First-principles data

Q: What does r2SCAN give for Cd4ZnO5 [R3m]?
A: The percent change of axes for 1 percent of volume (a) is 0.41 and the percent change of axes for 1 percent of volume (c) is 0.18.

Q: What does r2SCAN give for Ba3Gd2O7 [I4/mmm]?
A: The percent change of axes for 1 percent of volume (a) is 0.34 and the percent change of axes for 1 percent of volume (c) is 0.32.

Q: What does r2SCAN give for WRh2O6 [P42/mnm, no. 136]?
A: The percent change of axes for 1 percent of volume (a) is 0.37 and the percent change of axes for 1 percent of volume (c) is 0.27.

Q: What does r2SCAN give for Ba3Si4 [P42/mnm, no. 136]?
A: The percent change of axes for 1 percent of volume (a) is 0.37 and the percent change of axes for 1 percent of volume (c) is 0.26.

Q: What does r2SCAN+U give for mullite-type Ga2Fe2Bi2O9?
A: The percent change of axes for 1 percent of volume (a) is 0.45, the percent change of axes for 1 percent of volume (b) is 0.30 and the percent change of axes for 1 percent of volume (c) is 0.26.

Q: What does r2SCAN+U give for V2TaO6 [Amm2, no. 38]?
A: The percent change of axes for 1 percent of volume (a) is 0.23, the percent change of axes for 1 percent of volume (b) is 0.33 and the percent change of axes for 1 percent of volume (c) is 0.44.

Task: estimate the r2SCAN result for CaRb2H4 [I4/mmm, no. 139].
Answer: percent change of axes for 1 percent of volume (a) 0.32 and percent change of axes for 1 percent of volume (c) 0.36

Q: What does r2SCAN give for InNi2La2 [P4/mbm, no. 127]?
A: The percent change of axes for 1 percent of volume (a) is 0.35 and the percent change of axes for 1 percent of volume (c) is 0.31.